crystal	space group	theory	result
rhombohedral MoEuF₆	#148	r2SCAN+U	unscreened plasma energy of the conduction electrons 0.32 eV; lowest volume plasmon energy Ep 0.82 eV; transparency bandwidth above the plasmon resonance 7.56 eV; solar absorptance αs (opaque) 92 %; VLT (10 nm film) 100 %; ⟨ε2^inter⟩ (800–2500 nm) 0.66
anti-Ruddlesden–Popper Ca4As2O	I4/mmm	r²SCAN	density of states effective mass for electrons 0.38 m_0; effective DOS Nc (T = 300 K) 5.9e+18 per cm³; energy separation to the next conduction band 0.60 eV; hole mass 0.76 m_0; hole DOS mass mdh 1.1 m_0; VB effective density of states at 300 K 3e+19 per cm³
tetragonal FeNbTa	#107	r²SCAN	average Bader volume of Ta 17.1 Å3; average Bader volume of Nb 15.9 Å3; average Bader volume of Fe 14.7 Å3
monoclinic Bi₄O₅I₂	#4	r²SCAN	E(VB) − E(VB−1) 0.00 eV
Ba6Y3Cu6Co3O22	P2/m	r2SCAN+U	dNN(Co–O) 1.81 Å; dNN(Cu–O) 1.92 Å; dNN(Y–O) 2.36 Å; dNN(Ba–O) 2.67 Å
LaPdAu	Cmcm	r²SCAN	average Bader volume of La 20.9 Å3; average Bader volume of Pd 22.6 Å3; average Bader volume of Au 25.5 Å3
monoclinic Ag₂Ba₂F₇	#12	r²SCAN	elastic stiffness constant C44 14.9 GPa; elastic stiffness constant C55 27.7 GPa; elastic stiffness constant C66 15.1 GPa; elastic stiffness constant C15 -19.5 GPa; elastic stiffness constant C25 -16.6 GPa; elastic stiffness constant C35 -7.4 GPa
orthorhombic PdRh₅Zr₆	#71	r²SCAN	orbital-resolved DOS at EF for Zr 4d (eV⁻¹ per Zr atom) 0.86; orbital-resolved DOS at EF for Rh 4d (eV⁻¹ per Rh atom) 0.56; orbital-resolved DOS at EF for Pd 4d (eV⁻¹ per Pd atom) 0.23
monoclinic Cr₂Tl₂TeSe₆	#12	r2SCAN+rVV10	hull distance 14 meV atom⁻¹; cohesive energy of the solid 3.33 eV atom⁻¹; ρ 6.46 g cm⁻³; ΔHf (incl. SOC) -0.496 eV atom⁻¹
tetragonal Ag₆BaP₂	#123	r²SCAN	⟨q_Bader⟩(Ba) 1.39 e; ⟨q_Bader⟩(Ag) 0.03 e; ⟨q_Bader⟩(P) -0.78 e
orthorhombic GaIrRhY₂	#44	r²SCAN	Ga quadrupolar coupling constant CQ (absolute value) 52.1 MHz; highest NQR transition frequency for Ga 27.5 MHz
cubic ScCu₆O₈	#225	r²SCAN	elastic stiffness constant C11 204 GPa; elastic stiffness constant C12 126 GPa; elastic stiffness constant C44 45.6 GPa
monoclinic Mn₂CoO₆	#12	r2SCAN+U+rVV10	average Bader volume of Co 6.8 Å3; average Bader volume of Mn 6.8 Å3; average Bader volume of O 12.0 Å3
Ba7Ta3O15	P1	r²SCAN	average Bader volume of Ba 23.5 Å3; average Bader volume of Ta 9.4 Å3; average Bader volume of O 14.9 Å3
trigonal Ta₂ZnBa₃O₉	#164	r²SCAN	⟨q_Bader⟩(Ba) 1.59 e; ⟨q_Bader⟩(Zn) 1.40 e; ⟨q_Bader⟩(Ta) 2.95 e; ⟨q_Bader⟩(O) -1.34 e
triclinic Ag₂F₅	#2	r²SCAN	number of electrons in occupied 4d states per Ag atom 9.1; band center ε_4d − E_VBM of occupied Ag states -3.04 eV; number of electrons in occupied 2p states per F atom 5.6; band center ε_2p − E_VBM of occupied F states -3.18 eV